formula; space group; case; method; remark; result
amorphous InGaZnO₄ with a low mass density of 5.24 g cm⁻³; -; O atom (neighbours Zn at 1.85 Å (which has 3 O), Ga at 1.88 Å (4 O), Zn at 2.00 Å (4 O), Zn at 2.09 Å (4 O)), defect-free, quenched sample 5, rearranged to a lower form, 1 eV broadening, energy scale calibrated to ZnO's measured peak; LAK with a full core hole on r2SCAN geometries; "not checked against measurements; a learned potential made the glass"; "σ_peak (O K-edge absorption, 1st of 2 peaks) 1.17 Mb; σ_abs at O K-edge peak 2 of 2 0.47 Mb"
beta-Ga2O3; C2/m; Be on Ga's site next to Zr on Ga's site, in its lowest form at each charge; r2SCAN; not checked against measurements; "lowest eigenvalue of the elastic dipole tensor in charge state 0 (positive for lattice expansion) -2.4 eV; second-largest principal component of the elastic dipole tensor for charge state 0 (positive if the defect expands the lattice) -0.4 eV; elastic dipole tensor, max. principal value (q = 0, > 0 for expansion) 0.1 eV"
the gas-phase protolysis ZnCl2 + (CH3)3CNH2 → Zn((CH3)3CNH)Cl + HCl; -; -; r2SCAN-D4//ωB97X-D3(BJ); -; heat of reaction ΔH at 298 K 98.6 kJ/mol
Ni(111) (clean surface); -; ordered monolayer of the amine C10H6F17N (R-NH2 → RNH2*, R = 1H,1H,2H,2H-perfluorodecyl), 2.75 molecules per nm², 1 per cell; r2SCAN+rVV10 on rev-vdW-DF2 geometries; "this kind of calculation missed its lab check; such changes were mostly too negative"; coating-induced work function change -1.10 eV
bare (111)-oriented Rh; -; "band of the bend of CH bonded to two C and Co (mixed with the skeletal bend at CH bonded to two C and Co; the 6th highest in wavenumber of 6 such; 5 modes per cell) at the reacting site after the step CoCp(CO)2 → Co(C5H5)(CO)* + CO*, 1.0 nm² cell"; rev-vdW-DF2; "such values missed their lab check in r2SCAN+rVV10; the product may have lower forms"; mean harmonic wavenumber weighted by IR intensity 820 cm⁻¹
gas-phase reaction cyclo[C(CO)CHCHCHCH] → cyclo[CCHCHCHCH] + CO; -; -; ωB97M-V//PBE0-D3(BJ) in PySCF; not checked against measurements; ΔH_rxn at 298 K 298.5 kJ/mol
Si(100)-(2×1), with one H on each dimer atom; -; "etch step (*Si)2(*SiH)SiF + HF(g) + H2O(g) → (*Si)(*SiH)SiF2 + *SiH + H2O(g) (HF breaking the Si-Si back bond, with H2O as the proton's relay; doped with As; As in place of a subsurface Si, two bonds from the site), 1.18 nm² cell"; r2SCAN+rVV10; "not checked against measurements; a state is metallic, and so sensitive to the k-mesh; for very heavy doping, and the dopant's effect is uncertain by about 0.1 eV"; "relative energy of the separated products (separated reactants = 0) -0.76 eV; reaction energy from separated reactants to adsorbed products -1.19 eV; desorption energy of the gas-phase product 0.43 eV"
reactant complex of the gas-phase abstraction MoH2(EtCp)2 + OH → MoH(EtCp)2 + H2O; -; doublet; ωB97X-D3(BJ); -; "S_rel (298 K, 1 bar, separated reactants as zero) -136.9 J/(mol K); additional inter-reactant Mo–O bond distance 2.01 Å; Mayer bond order of the extra molybdenum–oxygen bond connecting the two reactant fragments 0.92; Hirshfeld charge of the first reactant fragment 0.25 e; integrated spin density on the atoms of reactant 1 0.99"
amorphous mixed oxide of indium, gallium and zinc in the atomic proportions 4:2:3; -; "O atom (bonded to 3 In and 1 Ga; 3.77 Å from the defect) at an O vacancy holding one H (charge -1; as H on metal; the missing O was bonded to 3 In and 1 Zn; nearest metals In at 2.0 Å, In at 2.0 Å, Zn at 2.3 Å, In at 2.7 Å and Zn at 3.2 Å)"; LAK on r2SCAN geometries; "such values missed their lab check; a learned potential made the glass; it may ionize in a larger cell; metals trap two of the electrons, and in HSE06 such forms are almost never as stable as charge +1"; oxygen-17 quadrupolar coupling C_Q 2.80 MHz
Al₂SbAs; P-4m2, no. 115; S_Sb defect, an ordered alloy; HSE06 + a hydrogenic model with r2SCAN's band mass; "spin-orbit coupling matters here, and is left out; this method missed its lab check"; "ε(+/0) − Ev 1.32 eV; Ec − ε(+/0) 0.02 eV"
amorphous In-Ga-Zn oxide (In:Ga:Zn = 2:1:2); -; Zn atom (bonded to 4 O at 1.89 to 1.99 Å), defect-free, quenched sample 7; LAK on r2SCAN geometries; "such values missed their lab check; a learned potential made the glass"; ⁶⁷Zn quadrupolar coupling constant C_Q -15.9 MHz
bare (001) surface of C54-TiSi₂; -; "C atom (bonded to H, N and 2 C; one of 2 alike) of intact adsorbed SiH3(NiPr2), coverage 0.64 per nm²"; r2SCAN on r2SCAN+rVV10 geometries; "the thin slab distorts; the surface is metastable, as it has a lower form; a bond of the surface opens"; "Bader charge on C in the ground state 0.43 e; range (max − min) of C 1s shifts over like atoms in the initial-state approximation 0.22 eV"
amorphous mixed oxide of indium, gallium and zinc in the atomic proportions 3:2:1; -; "In atom (bonded to 6 O; 3.78 Å from the defect) at interstitial H (charge -1; as H on metal; nearest metals In at 1.8 Å, In at 2.2 Å, Ga at 3.0 Å, Zn at 3.6 Å and In at 3.7 Å)"; HSE06 on r2SCAN geometries; "such values missed their lab check, which had only other elements; a learned potential made the glass; usually not the lowest form at this charge; includes a lasting rearrangement of the glass"; QCC C_Q for In-115 -344 MHz
a-Ga-Zn-O (cation ratio Ga:Zn = 2:1); -; "Ga atom (with a share of the trapped electrons; neighbours O at 1.93, 1.94 and 1.96 Å; nearest metal Ga at 2.58 Å; 3.93 Å from the defect) at interstitial H (charge -1; as a hydroxyl; nearest metals Ga at 2.5 Å, Zn at 2.5 Å, Zn at 2.5 Å, Ga at 3.0 Å and Ga at 3.0 Å)"; r2SCAN ΔSCF; "not checked against measurements; a learned potential made the glass; metals trap two of the electrons; includes a lasting rearrangement of the glass; without the cell's charged background, about 0.2 eV higher per unit of positive charge"; core-electron binding energy shift ΔCEBE of Ga 2p from the Ga mean in the defect-free film 0.01 eV
vacant N site near the interface of Si₃N₄ on both polar faces of GaN; -; 2.2 Å into the amorphous Si3N4 from interface 2, the N face, (000-1), of GaN against Si3N4, at a site bonded to 3 Si; HSE06; "one site in one model; a nearby site is lower; a lower state of another sort isn't counted; its rebonding leaves an atom further out short of a bond; not converged with the cell's size; this method missed its lab check"; "(+3/+1) charge transition level above the VBM of GaN 1.42 eV; trap depth below the GaN conduction band edge, +3/+1 transition 1.79 eV; trap energy ET − EV for the +3/+1 transition, with respect to the a-Si₃N₄ valence band 1.07 eV; (+3/+1) charge transition level below the CBM of amorphous Si₃N₄ 3.37 eV"
baddeleyite (ZrO₂); -; La_Zr–Ti_Zr pair, charge -2, spin 1/2, about C1 symmetry, nucleus: O with 3 Zr at 2.14 to 2.25 Å and 1 Ti at 2.17 Å, 2.17 Å from the atom with the most spin; HSE06; -; "¹⁷O HFC principal value Aii (lowest in magnitude) -2.11 MHz; intermediate-magnitude principal value of the ¹⁷O hyperfine tensor 4.59 MHz; principal component of A(¹⁷O) with the largest absolute value 4.67 MHz; core-polarization contribution to the ¹⁷O isotropic hyperfine coupling constant 0.66 MHz"